Calculated properties

Compound & Symmetry & System & Method & Remark & Result \\
\hline
monoclinic zirconia & - & C_{O} center, on the O site with 4 Zr neighbours at a mean 2.21 Å, net spin 1 μB at charge +1 and 0 μB at charge 0, in a metastable form at charge +1 & DD-r²SCAN & one charge is never the lowest (negative U); such values missed their lab check & E_rel (q = +1, from the q = 0 geometry) 1.23 eV; Huang–Rhys factor S for relaxation in charge state +1 from the geometry of charge state 0 33; ħΩ (charge +1, +1/0 configuration coordinate) 33 meV; E_rel (q = 0, from the q = +1 geometry) 1.17 eV; Huang–Rhys factor S for relaxation in charge state 0 from the geometry of charge state +1 30; ħΩ (charge 0, +1/0 configuration coordinate) 33 meV \\
a-In-Ga-O (cation ratio In:Ga = 1:2) & - & In atom (bonded to 5 O at 2.09 to 2.24 Å), defect-free, quenched sample 5 & HSE06 on r²SCAN geometries & such values missed their lab check, which had only other elements; a learned potential made the glass & ¹¹⁵In NQCC (C_Q) 343 MHz \\
amorphous oxide with a metal composition of In:Ga:Zn = 2:1:2 & - & O atom (bonded to 2 Ga and 1 Zn at 1.84 to 1.98 Å), defect-free, quenched sample 7 & r2SCAN & such values missed their lab check; a learned potential made the glass & ¹⁷O NMR quadrupolar coupling parameter C_Q 3.98 MHz; quadrupolar asymmetry 0.69 \\
a-Ga-Zn-O (cation ratio Ga:Zn = 5:1) & - & O atom (bonded to 3 Ga; 2.38 Å from the defect) at interstitial H (charge -1; as H on metal; nearest metals Ga at 1.6 Å, Ga at 1.6 Å, Ga at 2.9 Å, Ga at 3.0 Å and Ga at 3.3 Å) & LAK on r²SCAN geometries & such values missed their lab check; a learned potential made the glass; usually not the lowest form at this charge & ¹⁷O NMR quadrupolar coupling parameter C_Q 5.07 MHz \\
α-PbO2-type TiO2 with 4 V for Ti and 1 Ti vacancy in 12 formula units & - & lowest arrangement found, stress-free, space group P1 & r²SCAN+rVV10 & not checked against measurements; the α-PbO2-type cell's phonons weren't tested & smallest unit-cell parameter 4.493 Å; intermediate lattice parameter 4.847 Å; length of the longest cell axis 5.499 Å; Vf.u. 29.93 Å^3; maximum atomic offset with respect to the ideal structure 0.37 Å \\
gas-phase reaction Sc(OMe)3 + NH3 → Sc(NH2)(OMe)2 + MeOH & - & - & transition-state theory on r²SCAN-D4//PBE0-D3(BJ) & not checked against measurements; the saddle lies below the separated products; the reactants first form a complex; the barrier from the reactants' complex may be much higher & log10(k′/s⁻¹), with k′ the pseudo-first-order rate constant at 100 Pa co-reactant and 200 °C -0.4; log10(k′/s⁻¹), with k′ the pseudo-first-order rate constant at 100 Pa co-reactant and 300 °C 1.1 \\
a single Ir adatom on Nb(100) & - & - & transition-state theory on RPBE with r²SCAN+rVV10's prefactor & the same calculation in r2SCAN+rVV10 missed its lab check on barriers & k_hop per path along the easiest direction (T = 25 °C) 3.3e-19 s⁻¹; k_hop per path along the easiest direction (T = 100 °C) 5.2e-13 s⁻¹; k_hop per path along the easiest direction (T = 250 °C) 6.2e-06 s⁻¹; k_hop per path along the easiest direction (T = 400 °C) 0.051 s⁻¹ \\
B incorporated in place of trivalent Si (bonded to three Si) near the interface of the HfO2/Si(001) stack & - & 0.7 Å into the Si from interface 2, the lower (001) face of Si against HfO2 & TASK & one site in one model; one charge is only metastable; the same calculation in HSE06 missed its lab check & (-1/-2) charge transition level above the Si VBM 1.06 eV \\
α-AlF3(01-12) at its sixfold-coordinated site & - & reaction Al(tfac)* + F* + Htfac(g) → Al(tfac)2* + HF(g) (tfac = trifluoroacetylacetonate) at a top Al atom (originally bonded to 6 F), 1.92 nm² cell & r²SCAN+rVV10 & not checked against measurements; a state may be metastable & ligand-uptake reaction energy 0.01 eV \\
Re (rhenium) & P63/mmc & N_{i} diffusion & r²SCAN+rVV10 on rescaled r²SCAN geometries & the same calculation in r2SCAN missed its lab check on diffusivities & migration barrier for 3D diffusion without ZPE correction 2.01 eV; migration energy Em for three-dimensional diffusion including r2SCAN ZPE 1.99 eV \\
β-Si3N4(0001) with 6.0 NH2 and 6.0 NH per nm², then modified (added HCl: 0.7 per nm²) & - & recoil ejection of Si(NH3) from the surface, kick along the outward normal to the group Si(NH3) as a whole, which has 3 Si-N bonds to the surface and whose Si lies 2.70 Å below the highest atom, 1.50 nm² cell at 0 K, one trajectory after a recoil of 33.18 eV & r²SCAN molecular dynamics & - & ejection angle from the surface normal as the Si clears the surface 21 °; surface-parallel component of the Si kinetic energy at escape 0.28 eV; kinetic energy in the slab upon escape of the silicon atom 2.74 eV; max atomic displacement (slab atoms, at the time of Si escape) 0.90 Å \\
gaseous Mo(CO)4(PMe3) & - & name: tetracarbonyl(trimethylphosphine)molybdenum & G0W0@ωB97X-D3(BJ)//ωB97X-D3(BJ) & not checked against measurements & binding energy of the occupied level numbered 7 from the HOMO, degenerate sets counted once 14.1 eV; binding energy of the occupied level numbered 8 from the HOMO, degenerate sets counted once 14.2 eV; binding energy of the occupied level numbered 9 from the HOMO, degenerate sets counted once 14.4 eV; binding energy of the occupied level numbered 10 from the HOMO, degenerate sets counted once 14.5 eV; binding energy of the occupied level numbered 11 from the HOMO, degenerate sets counted once 14.8 eV; binding energy of the occupied level numbered 12 from the HOMO, degenerate sets counted once 15.1 eV \\
α-cristobalite SiO2(101) with a single-silanol density of 4.9 nm⁻² & - & loss peak (mostly the O-H stretch of weakly hydrogen-bonded OH bonded to Si; the higher in wavenumber of 2 such) in the infrared difference spectrum (after less before, reacting groups only, field normal to the surface, 20 cm-1 line width) of the step O-H* + InMe3 → O-InMe2* + CH4, 1.6 nm² cell & r²SCAN+rVV10 & such values missed their lab check in r2SCAN+rVV10; the product may have lower forms & harmonic frequency 3773 cm⁻¹ \\
AlAs (F-43m) at a substitutional Cd doping level of 6.8×10²⁰ cm⁻³ (Al-site dopant fraction x = 3.12%) & - & periodic array of neutral dopants, at the undoped r2SCAN lattice, site symmetry -43m & r2SCAN & not checked against measurements & average bond length around Cd 2.596 Å; displacement of the Cd atom from its ideal lattice site 0.00 Å; mean nearest-neighbour distance at the substitution site in the pristine host 2.459 Å \\
Al3GaP4 & P-43m & Ni_{Ga} center, an ordered alloy & DD-RSH-CAM & this method missed its lab check on levels & zero-phonon line energy E_ZPL for capture of an electron by the defect with charge 0 2.10 eV; lattice relaxation energy for electron capture by the 0 charge state 0.18 eV; mean phonon energy of the q → q − 1 electron-capture transition with q = 0 43 meV; lower bound to the Huang-Rhys S factor for electron capture at a centre in charge state 0 4.1; classical barrier height Eb for radiationless electron capture at defect charge 0 5.29 eV; peak emission energy Eem for electron capture at charge 0 (if radiative) 1.92 eV \\
single Sn-for-Si substitution 5.0 Å under the mixed Ni–Si termination of NiSi(010) & - & axes b < a < c & RPBE on rescaled rev-vdW-DF2 geometries & the same calculation in rev-vdW-DF2 missed its lab check on pure metals & substitution energy referenced to solid α-Sn and solid Si 1.40 eV \\
clean anatase TiO2(101) & - & reaction Ti* + Hacnac(g) → Ti(acnac)* + H* (on O) (acnac = 4-iminopent-2-en-2-olate) at a top Ti atom (originally bonded to 5 O), 1.55 nm² cell & RPBE//r²SCAN+rVV10 & not checked against measurements; a state may be metastable & ligand-uptake reaction energy 0.27 eV \\
amorphous InGaZnO4 of low density (4.75 g/cm³) & - & H atom (no metal; nearest O at 2.59 and 3.43 Å; H at 0.747 Å) at an O vacancy with two H 3.0 Å away (charge +1; as H2; the missing O was bonded to 1 Ga and 2 Zn; the metals nearest to the vacant site are Ga at 1.8 Å, Zn at 2.6 Å, Zn at 2.8 Å, In at 3.1 Å and Ga at 3.7 Å) & r2SCAN & not checked against measurements; a learned potential made the glass; the structure isn't a minimum in HSE06; this form is never the stable one in HSE06 & isotropic ¹H HFCC 3.7 MHz; principal ¹H hyperfine coupling constant of least magnitude 2.3 MHz; middle eigenvalue of the ¹H hyperfine matrix (ordered by magnitude) 2.8 MHz; ¹H hyperfine coupling tensor principal component (largest in magnitude) 6.0 MHz \\
reaction Ir(C2H4)2(acac)* → Ir(CH3C(O)CC(CH3)O)(C2H4)2* + H* on Ir(211) precovered with 6.6 CH3 per nm² & - & 1.82 nm² cell, acac: acetylacetonate & r²SCAN+rVV10//rev-vdW-DF2 & the same calculation in rev-vdW-DF2 missed its lab check on clean surfaces' barriers; the barrier may be far too high, as the path may not begin at the reactant's lowest pose; DFT didn't follow the whole path & activation energy from the adsorbed reactant 1.23 eV; TS energy vs. gas-phase reactant 0.34 eV \\
hydroxylated (-111) face of monoclinic-phase HfO2 bearing 2.3 terminal and 2.3 bridging OH groups per square nanometer & - & C atom (in C10H24N3W; bonded to N and 3 C; C-N 1.50 Å, C-C 1.53 to 1.54 Å) of the adsorbed product of the step O-H* + W(NtBu)2(NMe2)2 → O-W(NtBu)2(NMe2)* + HNMe2, coverage 0.76 per nm² & HSE06 ΔSCF on r²SCAN+rVV10 geometries & not checked against measurements; the product may have lower forms & core-level C 1s binding-energy shift (relative to C bonded to N and 3 C in gaseous W(NtBu)2(NMe2)2) -0.41 eV \\
a-In2O3 & - & O atom (bonded to 3 In; 3.32 Å from the defect) at an O vacancy (charge +2; the missing O was bonded to 3 In; nearest metals In at 2.3 Å, In at 2.4 Å, In at 3.3 Å, In at 3.4 Å and In at 4.0 Å) & HSE06 on r²SCAN geometries & such values missed their lab check; a learned potential made the glass; includes a lasting rearrangement of the glass & ¹⁷O NMR quadrupolar coupling parameter C_Q 5.80 MHz \\
Li/Si co-substituted wurtzite GaN with cation-site fractions of 4.17% Li and 8.33% Si & - & stress-free, one quasi-random Ga42Si4Li2N48 cell, lowest unconstrained path found for polarization reversal in 48 formula units & r²SCAN+rVV10 & not checked against measurements & energy barrier for polarization reversal 111.1 meV per formula unit \\
the gas-phase dissociative electron attachment e⁻ + Ti(OMe)4(SMe2) → Ti(OMe)3(SMe2) + OCH3⁻ & - & - & PBE0-D3(BJ)//ωB97X-D3(BJ) & not checked against measurements & thermochemical threshold at 0 K 2.37 eV \\
bare wurtzite ZnO(10-10) & - & ordered monolayer of the phosphonic acid C12H27O3P (R-PO(OH)2 → RPO3H* + H*, R = dodecyl, H* on a surface anion), 2.98 molecules per nm², 1 per cell & r²SCAN+rVV10 on rev-vdW-DF2 geometries & this kind of calculation missed its lab check; such changes were mostly too negative & change in work function after coating, taken as the vacuum-level step with band bending neglected -0.53 eV \\
Si0.5Ge0.5(100)-(2×1), with one H on each dimer atom & - & etch step (*Ge)2(*SiH)Ge(OH) + H2O(g) + H2O(g) → (*Ge)(*SiH)Ge(OH)2 + *GeH + H2O(g) (H2O breaking the Ge-Ge back bond, with a second H2O as the proton's relay), 1.22 nm² cell & r²SCAN+rVV10 & its k-points omit Γ, so the gap may be too wide; one random arrangement of the alloy & position of the slab's lowest empty electronic level after the step and loss of any gaseous product (vacuum level set to zero) -3.29 eV \\
Al3Sc & Pm-3m & L12 structure, under a constant hydrostatic pressure of 8 GPa, in tension along [100], other stresses relaxed, stress and strain counted from the hydrostatic state & r2SCAN & past the first instability in r2SCAN & lateral strain normal to both the tensile axis and [010] at 47.5% elongation -5.5 % \\
Li-doped ZnSe (F-43m, 6.25% of Zn sites substituted, 1.4×10²¹ cm⁻³) & - & periodic array of neutral dopants, at the undoped r2SCAN lattice, no spin-orbit coupling & r2SCAN & not checked against measurements & number of valence-band holes per acceptor 1 \\
Rh (rhodium) & Fm-3m & Os diffusion by exchange with a vacancy, on Rh's site, paired with a vacancy of Rh & r2SCAN & - & net atomic charge of Os from Bader analysis, lowest-energy state 0.17 e; μ(Os) in the lowest-energy state 0 μB; relaxation volume Ω_rel of the lowest-energy state -4.7 Å^3; closest Os-Rh contact in the lowest-energy structure 2.65 Å \\
Mg/Hf co-substituted wurtzite AlN with cation-site fractions of 8.33% Mg and 8.33% Hf & - & (0001) film at -3% biaxial strain, one quasi-random Al40Mg4Hf4N48 cell, uniform polarization reversal through the layered hexagonal structure & r²SCAN+rVV10 & - & transition-state cell volume normalized per cation site 19.19 Å^3; axial ratio c/a of the saddle-point configuration 1.523; calculated band gap (at the transition state) 2.5 eV \\
otherwise hydrogen-terminated Ge(001) 2x1 surface & - & reaction AsCl3(g) → AsCl2* + Cl* (dissociative adsorption) at the two atoms of one dimer (bare Ge and bare Ge), 2.56 nm² cell & transition-state theory on HSE06-D3(BJ)//r²SCAN+rVV10 & r2SCAN+rVV10 missed its lab check on barriers; a barrierless path may exist & log10(k/s⁻¹) from the adsorbed state at 300 °C 11.6; log10(k/s⁻¹) from the adsorbed state at 400 °C 11.7; log10(k/s⁻¹) from the adsorbed state at 500 °C 11.8 \\
bare In0.5Ga0.5As(110) & - & etch step *Ga + *AsH2 + HF(g) → *Ga-F + AsH3(g) (HF turning AsH2 into AsH3, with its F going to Ga; once the site has reacted with 2 HF), 1.46 nm² cell & RPBE//r²SCAN+rVV10 & not checked against measurements; a better way to the gas may need less; a higher saddle may lie on the way; the alloy is an ordered stand-in; the saddle covers only a later part of the step & overall Ea (max. rise from any state to a later one, incl. desorption) 0.67 eV \\
wurtzite BeO & P63mc & interstitial Ti & HSE06 & a lower state may be missing; less sure for a partly filled d or f shell; the host's gap may be too narrow; this method missed its lab check & transition level (4−/3−) above Ev 8.97 eV; transition level (4−/3−) below Ec 0.60 eV \\